Q: What does hybrid DFT (HSE06) give for O on As's site in Al4Sb3As (P-43m) (an ordered alloy)?
A: The shortest O–Al separation, defect charge +1 is 1.93 Å, the O off-site displacement, q = +1 is 0.67 Å, the shortest O–Al separation, defect charge -1 is 1.86 Å and the O off-site displacement, q = -1 is 0.89 Å.